DFT results

According to PET-OMat-S+D3(BJ) (machine-learned potential), a two-dimensional structure of CaCdCl₄ (space group C2/m) (1-layer slab) has a cleavage energy of 0.19 J/m2.